Crystal; Symmetry; Case; Method; Conduction band minimum below the vacuum level [eV]; measured
(11-20)-oriented 2H delafossite CoAgO2 surface; -; 7.1 Å thick film; DFT (r2SCAN); 4.5; -
MoO3-II; P21/m; sheet, 2 layers; SCAN; 6.9; MoO3 (Pnma): electron affinity = 6.4 eV
Sr2N; R-3m; (11-20) surface, 7.6 Å film; DFT-LDA; 2.3; -
(11-20)-oriented rhombohedral PbMgCSe surface; R3m, rhombohedral; 3.9 Å thick film; DFT (PBEsol); 4.6; -